ordered Ga₀.₅Al₀.₅P (R3m, #160), -1.2% biaxial strain in the (0001) plane; PBEsol; lowest q = 0 optical phonon frequency ν_opt (minus sign if imaginary) 67.94 1/cm; average high-frequency dielectric constant 9.368; isotropically averaged refractive index n(λ → ∞) 3.061; birefringence (ne − no) 0.006
Pb2Pd (I4/mmm); PBE+D3(BJ) (remark: doubtful: differences from other cells or methods may come from unequal k-meshes, smearings or other settings); lowest q = 0 optical phonon frequency ν_opt (minus sign if imaginary) 50.95 1/cm
hcp iron, -1.5% uniaxial strain along [11-20]; PET-OMAD-S (machine-learned potential); lowest q = 0 optical phonon frequency ν_opt (minus sign if imaginary) 245.3 1/cm
BaAlSiH (P3m1, #156), -0.8% biaxial strain in the (0001) plane; PBEsol; lowest q = 0 optical phonon frequency ν_opt (minus sign if imaginary) 145.8 1/cm
LiLaSnP2 (Pmmm); SevenNet-0 (machine-learned potential); lowest q = 0 optical phonon frequency ν_opt (minus sign if imaginary) -74.05 1/cm
Ga₂AsBi (P4̄m2, #115), -2.25% biaxial strain in the (110) plane, other dimensions held; PBE; lowest q = 0 optical phonon frequency ν_opt (minus sign if imaginary) 39.72 1/cm
Co₃PdSi₄ (R3, #146); PET-OMat-S (machine-learned potential); lowest q = 0 optical phonon frequency ν_opt (minus sign if imaginary) 128.9 1/cm
cubic HfO2 (Fm-3m); PBEsol; lowest q = 0 optical phonon frequency ν_opt (minus sign if imaginary) 248.2 1/cm